Simulation summary

Task: estimate the PBEsol result for Pt5Co2SiGe3 (P3m1).
Answer: average DOS within approximately ±0.4 eV of the Fermi level 0.549 states/eV per atom

Q: What does revTPSS give for rhombohedral AlB4N3P2 (R3m, rhombohedral)?
A: The calculated energy band gap is 0.29 eV.

Q: What does BLYP give for IrGe (Pnma)?
A: The calculated energy band gap is 0.00 eV.
In the lab, IrGe (Pnma) shows a band gap of 0 eV (B13, MnP type, a metal, no gap).

Q: What does HSE06 give for LaTiNbO6 (P-31c)?
A: The volume per atom is 13.4 Å³ per atom.

Task: estimate the r2SCAN result for rhombohedral Al6As3GaSb4 (R3m, rhombohedral).
Answer: direction-averaged hole mass m_h (harmonic mean) 0.224 m₀

Task: estimate the r2SCAN result for cubic LaSi3 (Pm-3m, cubic).
Answer: incompressibility 75 GPa

Task: estimate the HSE06 result for tetragonal AlMo4Ti5 (P4/mmm, tetragonal).
Answer: calculated energy band gap 0.00 eV

Q: What does PBEsol give for FePt3Pd12 (P4/mmm)?
A: The volume per atom is 14.5 Å³ per atom.

Task: estimate the r2SCAN result for tetragonal In4IrSc5 (P4/mmm, tetragonal) (+0.5% biaxial strain parallel to (001)).
Answer: volume per atom 21.3 Å³ per atom

Task: estimate the PBEsol result for monoclinic CLu6N2 (C2/m, monoclinic).
Answer: average DOS within approximately ±0.2 eV of the Fermi level 0.563 states/eV per atom, G_Hill 54.62 GPa, Hill Young's modulus E_H 136.9 GPa, Poisson's ratio (Voigt–Reuss–Hill average) 0.253, aggregate compressional wave velocity V_P 3.908 km s⁻¹ and transverse wave speed c_T in a polycrystalline solid 2.247 km s⁻¹

Task: estimate the GFN1-xTB (tight binding) result for rhombohedral Pb2Se3 (R-3c, rhombohedral) (-1% biaxial strain parallel to (0001)).
Answer: volume per atom 27.2 Å³ per atom

Task: estimate the PBEsol result for monoclinic Li2O3Ta (C2/m, monoclinic) (C2/m ordered phase).
Answer: volume per atom 9.5 Å³ per atom

Q: What does HSE06 give for Mg3Nb2Se8 (C2/m)?
A: The calculated energy band gap is 2.05 eV.

Task: estimate the HSE06 result for SrCa3Po4 (Pm-3m) (+1.5% biaxial strain in the (110) plane, other dimensions held).
Answer: calculated lowest direct band-gap energy E_dir 2.171 eV, median optical transition energy 5.094 eV, E(ε) − E(0) 4.901 meV per atom and avg. in-plane stress (+ = tension) 1.061 GPa

Q: What does mBEEF give for tetragonal AlCo2Ta (P4/mmm, tetragonal)?
A: The formation energy is -0.41 eV/atom.

Q: What does r2SCAN give for orthorhombic NiPb2Sr (Cmcm, orthorhombic) (at a pressure of 3 GPa)?
A: The a-axis lattice constant is 4.676 Å, the length of lattice vector b is 18.51 Å, the c lattice constant is 4.690 Å, the ρ is 9.175 g/cc, the avg. NN distance r_NN is 2.782 Å and the min. Sr–1NN distance is 3.488 Å.

Task: estimate the r2SCAN result for tetragonal GePb3Se4 (I4/mmm, tetragonal).
Answer: formation energy -0.50 eV/atom

Q: What does PBEsol give for monoclinic AsLa3S3 (P21/m, monoclinic) (+1.6% [001] uniaxial strain, lateral dimensions fixed) (remark: doubtful: the gap is so narrow that the bands may be inverted)?
A: The electron effective mass m* is 0.28 m₀.

Q: What does HSE06+D3 give for trigonal Ga3SSe2 (P3m1, trigonal) (-1.5% biaxial strain parallel to (0001))?
A: The calculated energy band gap is 2.25 eV.

Q: What does PBEsol give for C2Si3 (Imma)?
A: The average DOS within approximately ±0.2 eV of the Fermi level is 0.215 states/eV per atom.

Q: What does BEEF-vdW give for TaS2 (R-3m) (-2% uniaxial strain along [11-20])?
A: The average DOS within approximately ±0.2 eV of the Fermi level is 0.512 states/eV per atom, the average Fermi velocity is 5.077 10⁵ m/s, the E(ε) − E(0) is 3.906 meV per atom and the uniaxial stress (tension positive) is -2.940 GPa.

Q: What does LDA give for rhombohedral MoS2Te2V (R3m, rhombohedral) (remark: doubtful: it includes the strain energy of another functional's geometry)?
A: The formation energy is -0.70 eV/atom.

Task: estimate the BEEF-vdW result for rhombohedral LaPSZn (R-3m, rhombohedral) (remark: doubtful: the gap is so narrow that the bands may be inverted).
Answer: direction-averaged hole mass m_h (harmonic mean) 0.680 m₀

Q: What does revTPSS give for monoclinic Ge2HfO8Si (C2/m, monoclinic)?
A: The direction-averaged hole mass m_h (harmonic mean) is 1.524 m₀.